Relaxed structures from a DFT study of the reaction O-H* + Co(acac)2 → O-Co(acac)* + Hacac (first ligand exchange) on α-cristobalite SiO2(101) with 4.9 single silanols per nm²

They can include metastable forms and reference structures, such as a clean host or a free molecule. Learned potentials proposed many of the starting structures, and made any amorphous part.

A slab (C10CoH30O68Si32, net moment 1 μB), relaxed in r2SCAN+rVV10 with the first 40 atoms held:
141
Lattice="12.8567 0 0 -2.0524 12.6918 0 0 0 27.5" pbc="T T F"
H 7.08 2.814 6
H 3.353 5.987 6
H -0.375 9.16 6
H 8.755 12.333 6
H 1.73 0.184 6.474
H 10.859 3.357 6.474
H 7.132 6.53 6.474
H 3.405 9.703 6.474
O 5.86 1.102 7.332
O 2.133 4.275 7.332
O 11.262 7.448 7.332
O 7.535 10.621 7.332
Si 6.589 2.542 7.355
Si 2.862 5.715 7.355
Si -0.866 8.888 7.355
Si 8.264 12.061 7.355
Si 2.254 0.295 7.843
O 9.267 0.518 7.773
Si 11.383 3.467 7.843
O 5.539 3.691 7.773
Si 7.656 6.64 7.843
O 1.812 6.864 7.773
Si 3.929 9.813 7.843
O 10.941 10.037 7.773
O 0 2.816 7.898
O 9.129 5.989 7.898
O 5.402 9.162 7.898
O 1.675 12.335 7.898
Si 5.232 0.017 8.345
O 2.383 1.84 8.29
Si 1.505 3.19 8.345
O 11.512 5.013 8.29
Si 10.634 6.363 8.345
O 7.785 8.186 8.29
Si 6.907 9.536 8.345
O 4.058 11.358 8.29
O 7.806 2.577 8.414
O 4.078 5.75 8.414
O 0.351 8.923 8.414
O 9.481 12.096 8.414
Si 9.106 1.719 8.849
Si 10.776 11.24 8.846
O 10.407 2.677 8.862
Si 5.375 4.891 8.855
O 6.68 5.844 8.865
Si 1.651 8.069 8.856
O 2.957 9.019 8.864
O -0.772 12.188 8.865
O 5.269 0.627 9.837
O 1.558 3.832 9.821
O 10.631 6.988 9.837
O 6.947 10.155 9.828
O 8.927 1.135 10.341
O 10.537 10.676 10.339
O 5.158 4.324 10.354
O 1.456 7.542 10.373
O 0.115 2.117 11.183
Si 0.883 3.541 11.249
Si 4.635 0.358 11.293
O 9.174 5.346 11.283
Si 9.98 6.75 11.296
O 5.523 8.482 11.278
Si 6.293 9.91 11.276
O 1.807 11.628 11.279
O 3.594 1.553 11.614
O -0.163 4.723 11.579
O 5.268 11.119 11.579
O 8.995 7.969 11.674
Si 9.412 1.352 11.87
Si 5.641 4.498 11.892
Si 1.92 7.694 11.917
Si 11.075 10.863 11.85
O -0.321 10.2 11.986
O 10.89 0.745 12.105
O 7.11 3.869 12.089
O 3.4 7.087 12.131
O 9.519 2.92 12.239
Si 12.438 1.106 12.339
O 5.74 6.052 12.318
O -1.634 12.421 12.259
O 5.795 0.39 12.417
O 2.028 3.541 12.393
Si 8.643 4.271 12.381
O 11.164 6.716 12.402
Si 4.951 7.461 12.4
O 1.998 9.23 12.428
O 7.454 9.95 12.398
Si 1.184 10.631 12.395
Si -0.379 5.836 12.734
O 8.375 0.567 12.819
Si 3.35 2.673 12.754
O 4.601 3.695 12.845
O 0.889 6.833 12.821
Si 8.782 9.118 12.804
Si 5.078 12.224 12.754
O 10.061 10.104 12.851
O -0.2 1.835 13.788
O 5.227 8.197 13.821
O 1.252 11.445 13.795
O 8.755 4.887 13.877
H 0.703 1.795 14.133
H 3.279 1.006 14.238
O 3.023 1.938 14.173
H -0.531 4.12 14.153
O -0.655 5.079 14.152
H 9.63 5.124 14.2
H 5.095 10.544 14.234
O 4.902 11.487 14.177
O 8.621 8.507 14.295
H 3.228 5.555 14.411
H 7.774 8.089 14.485
H -0.975 9.105 14.516
H 4.696 7.971 14.613
H 1.225 10.946 14.635
C 2.968 5.621 15.473
C -0.839 8.782 15.554
H 2.195 4.881 15.671
H 11.438 7.873 15.697
H 0.449 6.452 15.812
C 2.497 7.009 15.771
O 3.418 7.906 15.83
C 0.617 8.569 15.814
C 1.137 7.281 15.886
O 1.33 9.64 15.887
H 3.867 5.391 16.045
H 5.261 1.495 16.103
H -1.228 9.58 16.188
Co 3.153 9.707 16.238
H 7.547 10.281 16.279
O 4.956 9.746 16.597
O 2.868 11.491 16.585
C 5.62 10.76 17.026
C 3.746 12.332 16.977
C 5.31 1.051 17.102
C 7.078 10.499 17.242
C 5.079 12.02 17.25
H 4.301 1.063 17.512
H 7.785 0.117 17.592
H 5.973 1.66 17.714
H 7.582 11.348 17.697
H 7.206 9.613 17.866

A slab (C10CoH30O68Si32, net moment 1 μB), relaxed in r2SCAN+rVV10 with the first 40 atoms held:
141
Lattice="12.8567 0 0 -2.0524 12.6918 0 0 0 27.5" pbc="T T F"
H 7.08 2.814 6
H 3.353 5.987 6
H -0.375 9.16 6
H 8.755 12.333 6
H 1.73 0.184 6.474
H 10.859 3.357 6.474
H 7.132 6.53 6.474
H 3.405 9.703 6.474
O 5.86 1.102 7.332
O 2.133 4.275 7.332
O 11.262 7.448 7.332
O 7.535 10.621 7.332
Si 6.589 2.542 7.355
Si 2.862 5.715 7.355
Si -0.866 8.888 7.355
Si 8.264 12.061 7.355
Si 2.254 0.295 7.843
O 9.267 0.518 7.773
Si 11.383 3.467 7.843
O 5.539 3.691 7.773
Si 7.656 6.64 7.843
O 1.812 6.864 7.773
Si 3.929 9.813 7.843
O 10.941 10.037 7.773
O 0 2.816 7.898
O 9.129 5.989 7.898
O 5.402 9.162 7.898
O 1.675 12.335 7.898
Si 5.232 0.017 8.345
O 2.383 1.84 8.29
Si 1.505 3.19 8.345
O 11.512 5.013 8.29
Si 10.634 6.363 8.345
O 7.785 8.186 8.29
Si 6.907 9.536 8.345
O 4.058 11.358 8.29
O 7.806 2.577 8.414
O 4.078 5.75 8.414
O 0.351 8.923 8.414
O 9.481 12.096 8.414
Si 9.106 1.719 8.849
Si 10.776 11.24 8.846
O 10.407 2.677 8.862
Si 5.375 4.891 8.855
O 6.68 5.844 8.865
Si 1.651 8.069 8.856
O 2.956 9.019 8.864
O -0.772 12.188 8.865
O 5.269 0.63 9.835
O 1.558 3.831 9.822
O 10.63 6.987 9.838
O 6.946 10.155 9.828
O 8.927 1.135 10.341
O 10.538 10.676 10.339
O 5.158 4.324 10.354
O 1.456 7.541 10.372
O 0.112 2.119 11.185
Si 0.882 3.542 11.25
Si 4.634 0.36 11.29
O 9.174 5.346 11.284
Si 9.98 6.749 11.296
O 5.523 8.481 11.28
Si 6.292 9.91 11.277
O 1.805 11.63 11.273
O 3.591 1.555 11.611
O -0.162 4.726 11.58
O 5.267 11.118 11.578
O 8.994 7.969 11.674
Si 9.41 1.351 11.871
Si 5.64 4.497 11.892
Si 1.92 7.696 11.916
Si 11.075 10.865 11.851
O -0.321 10.202 11.988
O 10.889 0.744 12.107
O 7.11 3.869 12.089
O 3.399 7.087 12.131
O 9.517 2.919 12.24
Si 12.436 1.107 12.34
O 5.738 6.051 12.319
O -1.635 12.422 12.259
O 5.793 0.392 12.413
O 2.027 3.541 12.395
Si 8.643 4.271 12.382
O 11.163 6.717 12.403
Si 4.95 7.46 12.401
O 2 9.232 12.424
O 7.453 9.95 12.399
Si 1.185 10.634 12.392
Si -0.379 5.839 12.734
O 8.373 0.564 12.819
Si 3.349 2.672 12.754
O 4.6 3.694 12.844
O 0.888 6.838 12.822
Si 8.782 9.118 12.804
Si 5.074 12.224 12.752
O 10.061 10.104 12.85
O -0.202 1.835 13.79
O 5.226 8.196 13.822
O 1.259 11.449 13.792
O 8.754 4.887 13.877
H 0.701 1.794 14.135
H 3.277 0.999 14.23
O 3.025 1.933 14.171
H -0.53 4.122 14.154
O -0.652 5.081 14.153
H 9.629 5.125 14.2
H 5.087 10.545 14.232
O 4.888 11.487 14.174
O 8.622 8.508 14.295
H 3.206 5.544 14.423
H 7.775 8.092 14.487
H -0.956 9.086 14.487
H 4.7 7.968 14.616
H 1.238 10.947 14.63
C 2.967 5.616 15.489
C -0.827 8.791 15.534
H 2.196 4.878 15.705
H 11.442 7.89 15.698
H 0.45 6.457 15.814
C 2.5 7.006 15.784
O 3.424 7.899 15.848
C 0.626 8.573 15.806
C 1.141 7.283 15.889
O 1.343 9.641 15.878
H 3.876 5.389 16.047
H -1.212 9.608 16.145
H 5.188 1.473 16.159
Co 3.164 9.703 16.244
H 7.557 10.317 16.225
O 4.971 9.748 16.581
O 2.874 11.48 16.615
C 5.635 10.762 17.009
C 3.751 12.323 17.005
C 5.305 1.035 17.155
C 7.098 10.508 17.2
C 5.089 12.016 17.254
H 7.796 0.113 17.595
H 4.32 1.034 17.624
H 5.992 1.655 17.726
H 7.601 11.351 17.668
H 7.241 9.609 17.8

A slab (C10CoH30O68Si32, net moment 1 μB), relaxed in r2SCAN+rVV10 with the first 40 atoms held:
141
Lattice="12.8567 0 0 -2.0524 12.6918 0 0 0 27.5" pbc="T T F"
H 7.08 2.814 6
H 3.353 5.987 6
H -0.375 9.16 6
H 8.755 12.333 6
H 1.73 0.184 6.474
H 10.859 3.357 6.474
H 7.132 6.53 6.474
H 3.405 9.703 6.474
O 5.86 1.102 7.332
O 2.133 4.275 7.332
O 11.262 7.448 7.332
O 7.535 10.621 7.332
Si 6.589 2.542 7.355
Si 2.862 5.715 7.355
Si -0.866 8.888 7.355
Si 8.264 12.061 7.355
Si 2.254 0.295 7.843
O 9.267 0.518 7.773
Si 11.383 3.467 7.843
O 5.539 3.691 7.773
Si 7.656 6.64 7.843
O 1.812 6.864 7.773
Si 3.929 9.813 7.843
O 10.941 10.037 7.773
O 0 2.816 7.898
O 9.129 5.989 7.898
O 5.402 9.162 7.898
O 1.675 12.335 7.898
Si 5.232 0.017 8.345
O 2.383 1.84 8.29
Si 1.505 3.19 8.345
O 11.512 5.013 8.29
Si 10.634 6.363 8.345
O 7.785 8.186 8.29
Si 6.907 9.536 8.345
O 4.058 11.358 8.29
O 7.806 2.577 8.414
O 4.078 5.75 8.414
O 0.351 8.923 8.414
O 9.481 12.096 8.414
Si 5.38 4.893 8.848
Si 10.774 11.238 8.848
Si 9.106 1.718 8.854
O 10.407 2.675 8.863
O 6.68 5.849 8.863
Si 1.652 8.068 8.857
O 2.954 9.021 8.863
O -0.774 12.187 8.866
O 5.268 0.651 9.824
O 1.53 3.798 9.842
O 10.663 6.996 9.826
O 6.919 10.183 9.823
O 5.195 4.31 10.341
O 10.511 10.671 10.336
O 8.923 1.144 10.355
O 1.472 7.524 10.37
O 9.211 5.309 11.227
O 5.489 8.496 11.228
O 1.746 11.67 11.21
Si 4.592 0.392 11.263
O 0.068 2.119 11.25
Si 0.869 3.528 11.287
Si 9.994 6.728 11.264
Si 6.266 9.916 11.27
O 3.577 1.601 11.591
O -0.136 4.748 11.628
O 8.968 7.924 11.605
O 5.241 11.105 11.646
Si 9.393 1.339 11.894
Si 5.662 4.52 11.876
Si 1.933 7.724 11.913
Si 11.039 10.829 11.855
O -0.343 10.193 11.963
O 10.859 0.714 12.145
O 7.135 3.91 12.137
O 3.408 7.124 12.163
O 9.515 2.904 12.279
O 5.773 6.082 12.258
O 2.019 9.28 12.344
Si 1.163 10.647 12.331
O -1.671 12.383 12.287
O 5.747 0.397 12.393
Si 12.409 1.077 12.389
O 2.004 3.502 12.44
Si 8.684 4.283 12.372
O 11.153 6.735 12.392
Si 4.965 7.474 12.381
O 7.439 9.929 12.383
Si 8.744 9.051 12.749
O 8.33 0.57 12.837
Si 3.369 2.692 12.779
O 4.607 3.736 12.812
Si -0.375 5.888 12.754
O 0.885 6.898 12.834
O 10.026 10.033 12.835
Si 5.02 12.249 12.772
O 8.9 4.983 13.831
O 5.214 8.159 13.834
O 1.291 11.344 13.79
O -0.227 1.75 13.858
H 0.875 12.198 13.96
H 0.667 1.704 14.22
O 3.135 1.95 14.193
H 9.798 4.93 14.185
O -0.712 5.191 14.188
H 6.125 8.171 14.158
O 8.389 8.329 14.165
O 4.781 11.551 14.229
H 8.724 7.436 14.302
H 4.817 10.584 14.301
H -0.317 4.331 14.365
H 3.931 1.648 14.72
H 6.313 3.45 14.718
H 1.935 7.426 15.079
O 5.274 1.047 15.471
O 3.154 9.996 15.627
C 5.971 3.288 15.742
Co 3.163 11.85 15.693
H 4.924 3.596 15.782
H 3.515 7.561 15.856
C 2.455 7.776 15.975
C 6.1 1.834 16.082
C 2.247 9.255 16.126
H 6.561 3.911 16.408
O 1.475 12.061 16.517
H -1.184 11.95 16.711
H 2.046 7.231 16.825
C 1.088 9.729 16.752
C 0.749 11.077 16.882
C 7.076 1.431 16.98
O 4.602 11.794 17.036
H 0.388 8.993 17.125
C 7.307 0.108 17.415
H 7.699 2.209 17.399
C -0.578 11.458 17.476
H -1.123 10.598 17.856
H 7.108 11.9 17.942
H -0.425 12.182 18.278
C 6.356 12.54 18.408
H 8.884 0.762 18.757
H 5.95 11.989 19.258

A slab (C10CoH30O68Si32, net moment 3 μB), relaxed in r2SCAN+rVV10 with the first 40 atoms held:
141
Lattice="12.8567 0 0 -2.0524 12.6918 0 0 0 27.5" pbc="T T F"
H 7.08 2.814 6
H 3.353 5.987 6
H -0.375 9.16 6
H 8.755 12.333 6
H 1.73 0.184 6.474
H 10.859 3.357 6.474
H 7.132 6.53 6.474
H 3.405 9.703 6.474
O 5.86 1.102 7.332
O 2.133 4.275 7.332
O 11.262 7.448 7.332
O 7.535 10.621 7.332
Si 6.589 2.542 7.355
Si 2.862 5.715 7.355
Si -0.866 8.888 7.355
Si 8.264 12.061 7.355
Si 2.254 0.294 7.843
O 9.266 0.518 7.774
Si 11.383 3.467 7.843
O 5.539 3.691 7.774
Si 7.656 6.64 7.843
O 1.812 6.864 7.774
Si 3.929 9.813 7.843
O 10.942 10.037 7.774
O 0 2.816 7.898
O 9.129 5.989 7.898
O 5.402 9.162 7.898
O 1.675 12.335 7.898
Si 5.232 0.017 8.345
O 2.383 1.84 8.29
Si 1.505 3.19 8.345
O 11.512 5.013 8.29
Si 10.634 6.363 8.345
O 7.785 8.186 8.29
Si 6.907 9.536 8.345
O 4.058 11.358 8.29
O 7.806 2.577 8.414
O 4.078 5.75 8.414
O 0.351 8.923 8.414
O 9.48 12.096 8.414
Si 1.648 8.063 8.846
Si 10.783 11.24 8.849
Si 9.107 1.717 8.857
O 10.406 2.676 8.864
Si 5.377 4.892 8.856
O 6.68 5.847 8.865
O 2.952 9.019 8.866
O -0.774 12.197 8.863
O 5.235 0.678 9.816
O 1.525 3.86 9.806
O 10.632 6.998 9.831
O 6.932 10.169 9.828
O 1.431 7.462 10.328
O 10.619 10.66 10.348
O 8.947 1.133 10.359
O 5.185 4.328 10.36
O 0.107 2.18 11.226
Si 0.867 3.609 11.249
Si 4.611 0.447 11.283
O 9.214 5.363 11.315
Si 9.995 6.78 11.296
O 5.476 8.541 11.292
Si 6.286 9.945 11.284
O 1.817 11.698 11.283
O 3.579 1.632 11.65
O -0.172 4.796 11.594
O 8.989 7.993 11.649
O 5.279 11.163 11.615
Si 1.956 7.656 11.844
Si 9.44 1.352 11.89
Si 5.675 4.525 11.893
Si -1.729 10.885 11.869
O 3.426 7.023 12.027
O 10.92 0.759 12.148
O 7.141 3.892 12.113
O -0.263 10.251 12.114
O 9.533 2.92 12.249
O 2.097 9.22 12.213
O -1.6 12.452 12.229
O 5.804 6.088 12.286
O 5.818 0.498 12.358
Si 12.472 1.133 12.367
O 2.04 3.66 12.352
Si 8.678 4.282 12.404
O 11.185 6.81 12.394
Si 4.947 7.45 12.371
O 7.456 9.962 12.399
Si 1.295 10.615 12.365
Si -0.371 5.919 12.745
Si 3.332 2.781 12.774
O 0.92 6.895 12.828
Si 8.799 9.141 12.782
O 10.074 10.131 12.833
Si 5.056 12.297 12.753
O 8.41 0.558 12.859
O 4.631 3.748 12.857
O -0.133 1.803 13.833
O 1.64 11.261 13.811
O 8.813 4.882 13.906
O 5.162 8.032 13.875
H 0.787 1.804 14.146
H 4.952 8.956 14.05
O 2.89 2.157 14.193
H 9.705 5.075 14.219
O -0.705 5.214 14.174
O 4.748 11.59 14.189
H -0.337 4.338 14.332
O 8.668 8.524 14.275
H -0.371 8.758 14.353
H 3.798 11.541 14.37
H 7.886 7.99 14.453
H 1.231 10.895 14.623
H 3.464 1.588 14.757
H 6.314 1.614 14.884
H 10.983 8.433 15.228
C -0.854 8.795 15.334
H 5.422 2.999 15.48
H 11.46 1.005 15.814
C 6.01 2.132 15.795
H 9.959 10.408 15.808
C -0.802 10.193 15.861
O 4.125 0.736 16.032
H -0.282 8.137 15.991
O 0.39 10.651 16.086
C 10.881 10.914 16.057
H 6.893 2.477 16.326
H 8.63 12.199 16.37
C 10.786 12.248 16.492
C 11.492 0.208 16.56
C 5.157 1.23 16.629
O 0.967 0.295 16.831
Co 0.716 12.36 16.912
H 11.364 0.672 17.54
C 5.487 0.978 17.96
H 6.397 1.428 18.329
O 1.582 12.322 18.614
C 4.739 0.211 18.869
C 5.243 0.034 20.271
H 6.172 0.569 20.453
H 3.342 11.661 20.46
H 4.48 0.375 20.972

A slab (H16O64Si32), relaxed in r2SCAN+rVV10 with the first 40 atoms held:
112
Lattice="12.8567 0 0 -2.0524 12.6918 0 0 0 27.5" pbc="T T F"
H 7.08 2.814 6
H 3.353 5.987 6
H -0.375 9.16 6
H 8.755 12.333 6
H 1.73 0.184 6.474
H 10.859 3.357 6.474
H 7.132 6.53 6.474
H 3.405 9.703 6.474
O 5.86 1.102 7.332
O 2.133 4.275 7.332
O 11.262 7.448 7.332
O 7.535 10.621 7.332
Si 6.589 2.542 7.355
Si 2.862 5.715 7.355
Si -0.866 8.888 7.355
Si 8.264 12.061 7.355
Si 2.254 0.294 7.843
O 9.266 0.518 7.774
Si 11.383 3.467 7.843
O 5.539 3.691 7.774
Si 7.656 6.64 7.843
O 1.812 6.864 7.774
Si 3.929 9.813 7.843
O 10.942 10.037 7.774
O 0 2.816 7.898
O 9.129 5.989 7.898
O 5.402 9.162 7.898
O 1.675 12.335 7.898
Si 5.232 0.017 8.345
O 2.383 1.84 8.29
Si 1.505 3.19 8.345
O 11.512 5.013 8.29
Si 10.634 6.363 8.345
O 7.785 8.186 8.29
Si 6.907 9.536 8.345
O 4.058 11.358 8.29
O 7.806 2.577 8.414
O 4.078 5.75 8.414
O 0.351 8.923 8.414
O 9.48 12.096 8.414
Si 10.779 11.239 8.847
Si 9.107 1.718 8.854
O 10.408 2.674 8.863
Si 5.377 4.893 8.854
O 6.68 5.847 8.864
Si 1.648 8.065 8.851
O 2.952 9.02 8.866
O -0.772 12.191 8.865
O 5.254 0.634 9.837
O 1.543 3.843 9.817
O 10.638 7.004 9.826
O 6.942 10.162 9.829
O 1.43 7.497 10.347
O 10.577 10.667 10.341
O 8.93 1.139 10.352
O 5.177 4.327 10.354
O 0.119 2.149 11.211
Si 4.624 0.408 11.299
Si 0.875 3.58 11.255
O 9.214 5.354 11.283
Si 9.995 6.772 11.288
O 5.457 8.541 11.277
Si 6.288 9.933 11.28
O 1.798 11.676 11.329
O 3.601 1.609 11.632
O -0.16 4.766 11.598
O 8.99 7.983 11.643
O 5.292 11.167 11.595
Si 9.431 1.359 11.88
Si 5.675 4.53 11.884
Si 1.937 7.656 11.875
Si 11.081 10.87 11.863
O 3.413 7.038 12.043
O 10.908 0.748 12.108
O 7.141 3.897 12.09
O -0.312 10.211 12.061
O 9.534 2.924 12.245
O -1.615 12.432 12.245
O 5.79 6.092 12.279
O 2.055 9.216 12.305
O 5.792 0.433 12.418
Si 12.454 1.117 12.353
O 2.035 3.604 12.383
Si 8.678 4.289 12.387
O 11.185 6.782 12.383
Si 4.94 7.459 12.373
O 7.437 9.926 12.413
Si 1.22 10.594 12.376
O 8.401 0.57 12.846
Si 3.358 2.756 12.754
O 4.63 3.744 12.842
Si -0.38 5.888 12.751
O 0.91 6.865 12.839
Si 8.785 9.109 12.799
O 10.041 10.127 12.84
Si 5.078 12.272 12.759
O -0.18 1.811 13.813
O 8.802 4.913 13.876
O 5.16 8.047 13.87
O 1.42 11.285 13.854
H 5.062 8.992 14.029
H 0.727 1.795 14.147
O 2.992 2.058 14.183
H 9.687 5.094 14.216
O -0.719 5.167 14.167
O 4.855 11.5 14.178
H -0.436 4.254 14.282
O 8.676 8.468 14.275
H 3.472 1.258 14.414
H 7.941 7.873 14.453
H 3.953 11.531 14.51
H 1.002 10.831 14.59

A slab (C5CoH22O66Si32, net moment 1 μB), relaxed in r2SCAN+rVV10 with the first 40 atoms held:
126
Lattice="12.8567 0 0 -2.0524 12.6918 0 0 0 27.5" pbc="T T F"
H 7.08 2.814 6
H 3.353 5.987 6
H -0.375 9.16 6
H 8.755 12.333 6
H 1.73 0.184 6.474
H 10.859 3.357 6.474
H 7.132 6.53 6.474
H 3.405 9.703 6.474
O 5.86 1.102 7.332
O 2.133 4.275 7.332
O 11.262 7.448 7.332
O 7.535 10.621 7.332
Si 6.589 2.542 7.355
Si 2.862 5.715 7.355
Si -0.866 8.888 7.355
Si 8.264 12.061 7.355
Si 2.254 0.295 7.843
O 9.267 0.518 7.773
Si 11.383 3.467 7.843
O 5.539 3.691 7.773
Si 7.656 6.64 7.843
O 1.812 6.864 7.773
Si 3.929 9.813 7.843
O 10.941 10.037 7.773
O 0 2.816 7.898
O 9.129 5.989 7.898
O 5.402 9.162 7.898
O 1.675 12.335 7.898
Si 5.232 0.017 8.345
O 2.383 1.84 8.29
Si 1.505 3.19 8.345
O 11.512 5.013 8.29
Si 10.634 6.363 8.345
O 7.785 8.186 8.29
Si 6.907 9.536 8.345
O 4.058 11.358 8.29
O 7.806 2.577 8.414
O 4.078 5.75 8.414
O 0.351 8.923 8.414
O 9.481 12.096 8.414
Si 9.105 1.721 8.85
O 10.407 2.676 8.864
Si 5.377 4.891 8.852
O 6.679 5.849 8.863
Si 1.648 8.063 8.852
O 2.954 9.016 8.863
Si 10.785 11.238 8.859
O -0.778 12.201 8.86
O 5.254 0.688 9.802
O 1.535 3.832 9.824
O 10.652 7.006 9.824
O 6.881 10.177 9.834
O 5.189 4.305 10.346
O 1.439 7.459 10.334
O 8.921 1.154 10.355
O 10.635 10.673 10.369
Si 4.539 0.441 11.221
O 0.038 2.2 11.23
O 9.138 5.391 11.235
O 1.71 11.721 11.184
Si 0.847 3.604 11.258
Si 9.962 6.787 11.258
O 5.447 8.551 11.312
Si 6.237 9.962 11.298
O 3.527 1.662 11.528
O -0.164 4.824 11.571
O 8.971 8.018 11.585
O 5.228 11.175 11.678
Si 9.393 1.404 11.883
Si 5.636 4.528 11.887
Si 1.906 7.716 11.866
Si -1.75 10.902 11.91
O 3.365 7.072 12.122
O 10.85 0.787 12.17
O 9.506 2.974 12.236
O 7.109 3.929 12.165
O 5.749 6.098 12.238
O 2.051 9.283 12.165
O -0.283 10.331 12.222
O 5.724 0.522 12.326
O -1.681 12.479 12.265
Si 12.403 1.161 12.379
O 1.984 3.606 12.413
Si 8.651 4.338 12.373
O 11.111 6.774 12.399
Si 4.901 7.464 12.393
O 7.425 9.996 12.399
Si 1.294 10.702 12.409
Si 3.315 2.733 12.724
Si -0.405 5.931 12.729
Si 8.753 9.133 12.742
Si 4.979 12.383 12.723
O 8.328 0.64 12.843
O 4.577 3.743 12.828
O 0.845 6.95 12.83
O 10.024 10.124 12.839
O -0.214 1.862 13.836
O 8.894 5.014 13.839
O 1.785 11.386 13.761
O 5.058 8.071 13.892
O 3.007 1.939 14.112
O -0.717 5.173 14.142
H 3.372 1.045 14.195
H 0.692 1.797 14.17
H -0.418 4.259 14.218
H 9.807 4.986 14.156
H 5.958 8.244 14.193
O 8.416 8.399 14.159
O 4.613 11.803 14.23
H 8.727 7.494 14.267
Co 3.09 10.582 14.827
H 5.321 11.48 14.805
O 1.882 9.278 15.311
H 1.137 6.568 15.579
O 4.409 10.083 16.024
H 0.025 7.825 16.096
C 2.085 8.368 16.176
C 0.985 7.361 16.316
C 4.353 9.068 16.818
C 3.253 8.238 16.945
H 6.424 8.61 16.915
H 0.973 6.91 17.306
H 3.311 7.415 17.643
C 5.602 8.823 17.604
H 5.874 9.727 18.153
H 5.494 7.993 18.297

A slab (C5CoH22O66Si32, net moment 1 μB), relaxed in r2SCAN+rVV10 with the first 40 atoms held:
126
Lattice="12.8567 0 0 -2.0524 12.6918 0 0 0 27.5" pbc="T T F"
H 7.08 2.814 6
H 3.353 5.987 6
H -0.375 9.16 6
H 8.755 12.333 6
H 1.73 0.184 6.474
H 10.859 3.357 6.474
H 7.132 6.53 6.474
H 3.405 9.703 6.474
O 5.86 1.102 7.332
O 2.133 4.275 7.332
O 11.262 7.448 7.332
O 7.535 10.621 7.332
Si 6.589 2.542 7.355
Si 2.862 5.715 7.355
Si -0.866 8.888 7.355
Si 8.264 12.061 7.355
Si 2.254 0.295 7.843
O 9.267 0.518 7.773
Si 11.383 3.467 7.843
O 5.539 3.691 7.773
Si 7.656 6.64 7.843
O 1.812 6.864 7.773
Si 3.929 9.813 7.843
O 10.941 10.037 7.773
O 0 2.816 7.898
O 9.129 5.989 7.898
O 5.402 9.162 7.898
O 1.675 12.335 7.898
Si 5.232 0.017 8.345
O 2.383 1.84 8.29
Si 1.505 3.19 8.345
O 11.512 5.013 8.29
Si 10.634 6.363 8.345
O 7.785 8.186 8.29
Si 6.907 9.536 8.345
O 4.058 11.358 8.29
O 7.806 2.577 8.414
O 4.078 5.75 8.414
O 0.351 8.923 8.414
O 9.481 12.096 8.414
Si 1.644 8.064 8.846
Si 9.104 1.718 8.863
O 10.407 2.674 8.861
Si 5.378 4.897 8.856
O 6.682 5.849 8.864
O 2.954 9.011 8.866
Si 10.784 11.24 8.853
O -0.776 12.199 8.861
O 5.247 0.664 9.82
O 1.522 3.831 9.824
O 10.651 7.006 9.822
O 6.96 10.125 9.838
O 1.388 7.475 10.327
O 8.913 1.171 10.372
O 5.182 4.389 10.381
O 10.628 10.672 10.358
O -0.006 2.216 11.234
O 9.15 5.38 11.242
O 1.705 11.726 11.243
Si 4.576 0.436 11.266
Si 0.819 3.609 11.253
Si 9.954 6.788 11.253
O 5.36 8.632 11.33
Si 6.247 9.999 11.272
O 5.316 11.29 11.464
O 3.575 1.672 11.575
O -0.179 4.837 11.568
O 8.955 8.018 11.561
Si 9.324 1.383 11.93
Si 5.606 4.609 11.929
Si 1.856 7.706 11.855
Si 11.061 10.927 11.9
O 3.323 7.06 12.056
O 10.807 0.801 12.204
O 7.076 4.022 12.21
O 2.015 9.27 12.197
O -0.331 10.34 12.231
O -1.711 12.501 12.245
O 9.431 2.961 12.29
O 5.717 0.441 12.401
Si 12.358 1.177 12.384
O 1.963 3.603 12.399
Si 8.637 4.358 12.4
O 5.696 6.179 12.356
O 11.101 6.795 12.393
Si 4.822 7.536 12.375
O 7.385 9.936 12.425
Si 1.239 10.674 12.394
Si 3.308 2.768 12.735
Si -0.434 5.931 12.736
Si 8.751 9.114 12.743
O 4.541 3.813 12.85
O 0.823 6.945 12.841
O 9.974 10.166 12.822
Si 4.985 12.239 12.76
O 8.273 0.611 12.877
O -0.229 1.862 13.845
O 8.888 5.073 13.849
O 4.92 8.247 13.873
O 1.59 11.301 13.853
O 4.639 11.301 13.995
H 0.692 1.833 14.143
O 2.975 2.023 14.147
O -0.776 5.173 14.137
H 2.539 11.266 14.078
H -0.45 4.271 14.244
H 9.807 5.074 14.155
H 8.585 7.4 14.163
O 8.6 8.365 14.171
H 3.4 1.174 14.313
H 5.146 7.667 14.616
Co 5.697 9.995 14.797
O 6.873 11.288 15.397
H 9.435 12.235 15.707
O 6.206 8.683 16.002
C 7.738 11.124 16.314
H 10.201 0.523 16.39
C 8.683 12.272 16.501
C 7.134 8.807 16.887
H 7.711 6.772 17.019
C 7.873 9.962 17.09
H 9.192 12.232 17.461
C 7.397 7.574 17.691
H 8.643 9.945 17.848
H 6.474 7.245 18.173
H 8.165 7.731 18.444
